First-principles data

Compound	Space group	System	Theory	Remark	E_m (O vacancy, 3D) [eV]
Sr4GeO6	R-3c	ion: O, by: vacancy, directions: 3	r2SCAN (on a learned potential's structures, which DFT didn't relax again where its forces were small, with any size correction from that potential's own relaxations)	here with no correction for the supercell's size	0.86
cubic lanthanum aluminate	Pm-3m	-	r2SCAN (on a learned potential's structures, which DFT didn't relax again where its forces were small, with any size correction from that potential's own relaxations)	-	0.80
cubic Cu₃CdO₄	Pm-3n	ion: O, by: vacancy, directions: 3	r2SCAN+U (on a learned potential's structures, which DFT didn't relax again where its forces were small, with any size correction from that potential's own relaxations)	-	0.46
rhombohedral bismuth ferrite	R3c	ion: O, by: vacancy, directions: 3	r2SCAN (on a learned potential's structures, which DFT didn't relax again where its forces were small, with any size correction from that potential's own relaxations)	here with no correction for the supercell's size	0.31
tetragonal β-bismuth oxide	-	ion: O, by: vacancy, directions: 3	r2SCAN (on a learned potential's structures, which DFT didn't relax again where its forces were small, with any size correction from that potential's own relaxations)	-	0.82
rhombohedral nickel stannate	R3c	ion: O, by: vacancy, directions: 3	r2SCAN+U (on a learned potential's structures, which DFT didn't relax again where its forces were small, with any size correction from that potential's own relaxations)	-	1.03